r2SCAN+SOC predicts that Rb₂K₂HgSb₂ (R3̄m, no. 166) has a r2SCAN gap with SOC of 1.19 eV. r2SCAN+SOC predicts that K₃BiTe₃ (P2₁3, no. 198) has a r2SCAN gap with SOC of 1.34 eV.